DFT results

formula & system & method & result \\
\hline
INT3 species formed when aqueous H$_{2}$PO$_{4}$⁻ cleaves the Si-N bond of the silicon nitride cluster model Si(NHSiH$_{3}$)(NH$_{2}$)$_{2}$-NHSiH$_{3}$ & 3 further explicit waters, etchant at 1 mol/L, associative path; at this point: adduct & B3LYP-D4/C-PCM & Si–N_LG distance (LG: leaving group) 2.012 angstrom; d(Si–O) of the new bond 1.651 angstrom; entering group–reaction centre–leaving group bond angle 86 deg \\
the transition state in the aqueous cleavage of the Si-N bond of Si(CH3)3-NHSiH3 (a cluster model of SiCN) by H2F3⁻ & 3 further explicit waters, etchant at 1 mol/L, direct path with no adduct; at this point: Si-F forms, Si-N breaks and H transfer & B3LYP-D4/C-PCM & Si–N_LG distance (LG: leaving group) 1.921 angstrom; abs(ν$_{imag}$) 85 cm-1; bond-forming Si–F distance 2.633 angstrom; angle between the forming bond and the leaving-group bond 179 deg \\
the first transition state in the aqueous cleavage of the Si-N bond of SiF3-NHCH3 (a cluster model of SiCN) by acid hydrolysis with H3O⁺ & 3 further explicit waters, etchant at 1 mol/L, associative path; at this point: Si-O forms & B3LYP-D4/C-PCM & Si–N_LG distance (LG: leaving group) 1.758 angstrom; abs(ν$_{imag}$) 41 cm-1; bond-forming Si–O distance 3.002 angstrom; angle between the forming bond and the leaving-group bond 64 deg \\
TS1 of aqueous Si-N bond scission by acid hydrolysis with H$_{3}$O⁺ in the SiN cluster model SiF$_{3}$-N(SiH$_{3}$)$_{2}$ & 4 further explicit waters, etchant at 1 mol/L, associative path; at this point: Si-O forms & B3LYP-D4/C-PCM & Si–N_LG distance (LG: leaving group) 1.694 angstrom; abs(ν$_{imag}$) 110 cm-1; bond-forming Si–O distance 2.248 angstrom; angle between the forming bond and the leaving-group bond 89 deg \\